At the DFT (PBE) level, TiMoN<sub>2</sub> [P-6m2, hexagonal] (P = 3 GPa) shows a mean atomic volume of 9.8 A^3/atom.
According to r²SCAN+D3(BJ)-ATM, cadmium chloride [R-3m, rhombohedral] ((0001) biaxial strain, ε = -1%) has a lowest Γ-point phonon frequency excluding acoustic modes (imaginary reported as negative) of 133.8 cm-1, a direction-averaged optical dielectric constant of 3.249, a polarization-averaged long-wavelength refractive index of 1.802 and an optical anisotropy Δn (n<sub>e</sub> − n<sub>o</sub>) of -0.149. In the lab, unstrained CdCl2 (R-3m) shows a refractive index of 1.85 (at 589 nm, middle principal value).
According to HSE06 hybrid DFT, a two-dimensional structure of CIPSe has a calculated E<sub>g</sub> (direct) of 1.634 eV.
At the HSE06@PBE level, RbSrLaWO6 [F-43m] shows a calculated energy gap of 4.26 eV.
According to r2SCAN meta-GGA, Hf<sub>4</sub>Se<sub>5</sub>Te<sub>3</sub> [Cm, monoclinic] (ordered, space group Cm, 46% unlike pairs) (remark: doubtful: it includes the strain energy of another functional's geometry) has a ΔE<sub>f</sub> of -1.32 eV per atom.
At the DFT (PBE) level, Y<sub>3</sub>NiC<sub>4</sub> [Immm, orthorhombic] shows a cell length a of 3.755 angstrom, a unit-cell edge length b of 4.545 angstrom and a length of lattice vector c of 12.75 angstrom.
According to DFT (PBEsol), Ce2Li3Ag [R-3m] has a ΔE<sub>f</sub> of 0.16 eV per atom.
At the DFT (PBEsol) level, AgCu4NiSn2 [R3m] shows a cell length a of 4.325 angstrom, a length of lattice vector c of 21.31 angstrom, a mass density of 9.498 g/cm³, an average nearest-neighbor distance of 2.571 angstrom, a shortest bond length from Ni to its first coordination sphere of 2.483 angstrom and a maximum first-shell bond length around nickel of 2.643 angstrom.
According to DFT (PBEsol), Sc<sub>3</sub>AlIn<sub>2</sub>N<sub>6</sub> [P31m, trigonal] has an electron band mass of 0.23 m_e.
According to DFT (PBE), Ca<sub>4</sub>Bi<sub>2</sub>PN [Amm2, orthorhombic] has a ΔE<sub>f</sub> of -0.76 eV per atom.
According to MACE-MPA-0 (machine-learned potential), ScZr<sub>3</sub>Al<sub>12</sub> [P4mm, tetragonal] has a Voigt–Reuss–Hill shear modulus of 75.26 GPa, a polycrystalline Young's modulus (Hill) of 182.6 GPa, a C11 of 189.9 GPa, a C12 of 76.60 GPa, a C13 of 58.72 GPa and a C33 of 187.7 GPa.
At the PET-OMat-S (machine-learned potential) level, Sn<sub>3</sub>CGe<sub>2</sub> [I-4m2, tetragonal] shows a lowest Γ-point phonon frequency excluding acoustic modes (imaginary reported as negative) of 46.55 cm-1.
According to DFT (PBE), Mg3Y2P4 [P-43m] has a calculated energy gap of 1.43 eV.
According to GW (G0W0@PBE), Al<sub>3</sub>P<sub>2</sub>As [P3m1, trigonal] (sheared by +1.12% between the [11-20] and [1-100] axes) has a calculated energy gap of 1.96 eV.
According to SevenNet-l3i5 (machine-learned potential), ZrTa2Fe [P4/mmm] has a C44 of 31.55 GPa, a ν (Hill average) of 0.430, a longitudinal sound speed in the polycrystalline material of 4.005 km/s, a polycrystalline shear wave velocity of 1.407 km/s and a θ<sub>D</sub>^el of 183.2 K.
At the DFT-LDA level, Al3NP2 [P3m1] shows a Voigt–Reuss–Hill shear modulus of 53.01 GPa, a polycrystalline Young's modulus (Hill) of 136.1 GPa, a C11 of 173.7 GPa, a C12 of 65.25 GPa, a C13 of 57.56 GPa and a C33 of 240.7 GPa.
At the rev-vdW-DF2 level, Bi<sub>4</sub>SeTe<sub>5</sub> [R-3m, rhombohedral] shows a ΔE<sub>f</sub> of -0.26 eV per atom.
At the DFT (PBEsol) level, Sr<sub>2</sub>ZrRuO<sub>6</sub> [C2/m, monoclinic] (under uniaxial strain of -1.5% in the [100] direction) shows a net magnetic moment μ of 0.20 Bohr magnetons per atom.
At the r²SCAN+rVV10 level, CsCuI<sub>3</sub> [P6<sub>3</sub>/mmc, hexagonal] shows an average DOS within approximately ±0.2 eV of the Fermi level of 0.894 states/eV per atom.
According to PET-OMat-S (machine-learned potential), HfZrV2O8 [Pm] has a mean atomic volume of 18.7 A^3/atom.
At the HSE06@PBE level, AgAlSSe [Cc, monoclinic] ((010) biaxial strain, ε = -1.5%) shows a calculated energy gap of 2.58 eV.
At the CHGNet 0.3.0 (machine-learned potential) level, CuH [P63mc] (+2% biaxial strain in the (10-10) plane) shows a lowest Γ-point phonon frequency excluding acoustic modes (imaginary reported as negative) of 73.53 cm-1.
According to DFT-LDA, Ga<sub>4</sub>TeSe<sub>2</sub>S [P3m1, trigonal] (remark: doubtful: it includes the strain energy of another functional's geometry) has a ΔE<sub>f</sub> of -0.48 eV per atom.
According to LAK, a sheet of WMo3SSe7 (+2% biaxial strain in its plane) has a hole effective mass (harmonic mean over directions) of 2.171 m_e, a strain energy per atom of 10.73 meV atom⁻¹ and a mean normal membrane stress (tension positive) of 2.667 N/m.
According to PBE+D3(BJ), Bi<sub>3</sub>Te<sub>2</sub>Se [P3m1, trigonal] ((0001) biaxial strain, ε = -0.8%) has a cell length a of 4.329 angstrom, a length of lattice vector c of 23.51 angstrom, a mass density of 8.364 g/cm³, an average nearest-neighbor distance of 3.032 angstrom, a shortest bond length from Te to its first coordination sphere of 3.052 angstrom and a maximum first-shell bond length around tellurium of 3.464 angstrom.
According to SCAN, a two-dimensional structure of antimony trisulfide (uniaxial strain ε<sub>xx</sub> = -1.6%, x ∥ shortest lattice vector) has an E<sub>vac</sub> − E<sub>CBM</sub> of 5.12 eV.
At the DFT (PBEsol) level, a two-dimensional structure of CoNiO<sub>4</sub> (uniaxial strain ε<sub>xx</sub> = -1%, x ∥ shortest lattice vector) shows a cell length a of 2.760 angstrom, a unit-cell edge length b of 4.841 angstrom, an average nearest-neighbor distance of 1.850 angstrom, a z<sub>max</sub> − z<sub>min</sub> of the atomic positions of 1.871 angstrom, a shortest bond length from Ni to its first coordination sphere of 1.855 angstrom and a maximum first-shell bond length around nickel of 1.863 angstrom.
According to PET-OMat-S (machine-learned potential), IrPtCoAl3 [P4mm] (-1.6% uniaxial strain along [100]) has a mean atomic volume of 13.3 A^3/atom.
At the DFT (PBEsol) level, In<sub>2</sub>GaAl<sub>3</sub>N<sub>3</sub>As<sub>3</sub> [Cm, monoclinic] shows a calculated energy gap of 0.00 eV.
At the PBE0@PBE level, K<sub>3</sub>TaNb<sub>2</sub>O<sub>9</sub> [Cm, monoclinic] shows a calculated energy gap of 4.55 eV.
According to DFT (PBEsol), HgAl<sub>2</sub>S<sub>4</sub> [I-4, tetragonal] has an electron band mass of 0.24 m_e.
At the r²SCAN+D3(BJ) level, Al2SeS [R3m] shows a calculated energy gap of 1.60 eV.